Within hybrid DFT (HSE06), the Mg–W complex ($\mathrm{Mg_{Zn}}$–$\mathrm{W_{In}}$) in monoclinic Ga1 In1 O4 Zn1 [P2/m, monoclinic] (Ga and Zn ordered in rows, charge +1, spin 1, on the In site with 6 O at a mean 2.19 Å, about C1 symmetry, nucleus: Ga with 5 O at 1.86 to 2.16 Å, 3.6 Å from the atom with the most spin) (remark: sensitive to the k-mesh; rough, as it's sensitive to the k-mesh; the isotropic part lacks core polarization) is found to have a principal ⁶⁹Ga hyperfine value (smallest in size) of 14.3 MHz, a principal ⁶⁹Ga hyperfine value (middle in size) of 14.3 MHz and a principal ⁶⁹Ga hyperfine value (largest in size) of 16.5 MHz.

Within DFT (r2SCAN), a Zn atom (bonded to 4 O; 2.36 Å from the defect) at interstitial H (charge +1; as a hydroxyl; nearest metals Ga at 2.3 Å, Zn at 2.4 Å, Zn at 2.4 Å, Ga at 2.7 Å and Zn at 2.7 Å) in a-In–Ga–Zn–O with cation ratio In:Ga:Zn = 1:3:2 (remark: such values missed their lab check; a learned potential made the glass) is found to have a quadrupole coupling C_Q of ⁶⁷Zn of 21.0 MHz and a field-gradient asymmetry η of 0.72.

Within r2SCAN+rVV10, the band of the O-H stretch of weakly hydrogen-bonded OH bonded to Si (4 modes per cell) at the reacting site before the step O-MoOCl3* + NH3 → O-MoOCl2(NH2)* + HCl (earlier: MoOCl4 binds at O-H and loses Cl as HCl) on α-cristobalite SiO2(101) with 4.9 single silanols per nm² (1.6 nm² cell) is found to have a mean length of the stretching bonds of 0.964 Å, a Cartesian force constant between the bond's two atoms (along the bond) of 48.6 eV/Å² and a hydrogen-bond length from H to Cl or O of 2.53 Å.

A surface Ta atom (bonded to 5 O, and to O of the adsorbate; 3.7 Å below the adsorbate-free surface's top heavy atom) beside intact adsorbed acetic acid on a-Ta$_2$O$_5$ with OH coverage of 4.7 nm⁻² (at a coverage of 0.79/nm²) was studied in r2SCAN ΔSCF on r2SCAN+rVV10 geometries (remark: its lab check passed, but had no case like this; one small patch, and a learned potential made the glass; the surface is metastable, as it has a lower form; its calibration, in a metal, may not carry over; at best metastable, as a reacted form is lower; less sure for a transition metal in a compound), where its core-level Ta 4f7/2 binding energy (from the vacuum level of the adsorbate-free surface, calibrated to one measured line) equals 30.94 eV.

H interstitial in amorphous Sn-Zn-O (Sn:Zn = 2:1) (per-site values, averaged) was studied in HISS + transition-state theory with r2SCAN prefactors (remark: a learned potential made the glass; not checked against measurements; in r2SCAN it would probably ionise first at most sites; a larger cell would probably lower r2SCAN's barrier at some sites), where its log10 of the lowest-barrier hop's rate per second (charge -1, H moves among the metals, at 100 °C) equals 1.2, its log10 of the lowest-barrier hop's rate per second (charge -1, H moves among the metals, at 250 °C) equals 4.6 and its log10 of the lowest-barrier hop's rate per second (charge -1, H moves among the metals, at 400 °C) equals 6.5.

Cr on Zr's site in monoclinic ZrO2 [P21/c] (charge -2, spin 2, about C1 symmetry, nucleus: O with 1 Cr at 2.12 Å and 3 Zr at 2.14 to 2.25 Å, 2.12 Å from the atom with the most spin) was studied in PBEsol on HSE06 geometries, where its isotropic ¹⁷O hyperfine coupling a equals 0.91 MHz, its axial ¹⁷O hyperfine coupling b (A∥ = a + 2b) equals -0.79 MHz, its quadrupole coupling eQVzz/h of ¹⁷O equals -1.14 MHz and its net spin on the atom (in its Voronoi cell) equals 0.027 electrons.

A Pt-for-Al substitution ($\mathrm{Pt_{Al}}$) in w-AlN (charge +1, spin 1, about C3v symmetry, nucleus: Al with 4 N at 1.88 to 1.94 Å, 3.22 Å from the atom with the most spin, mean of 3 alike) was studied in DD-PBE0 on HSE06 geometries, where its quadrupole coupling eQVzz/h of ²⁷Al equals 3.91 MHz and its net spin on the atom (in its Voronoi cell) equals 0.004 electrons.

Within HISS, the Li–Zn complex ($\mathrm{Li_{Ga}}$–$\mathrm{Zn_{Ga}}$) in wurtzite GaN (total magnetic moment 2 μB for q = -1 and 1 μB for q = -2) (remark: the pair isn't bound at some charges; such values missed their lab check) is found to have a relaxation energy (charge -1, from the geometry of charge -2) of 0.79 eV, a Huang Rhys factor (charge -1, from the geometry of charge -2) of 19, an effective phonon energy (charge -1, along the -1/-2 configuration coordinate) of 37 meV, a relaxation energy (charge -2, from the geometry of charge -1) of 0.90 eV, a Huang Rhys factor (charge -2, from the geometry of charge -1) of 19 and an effective phonon energy (charge -2, along the -1/-2 configuration coordinate) of 44 meV.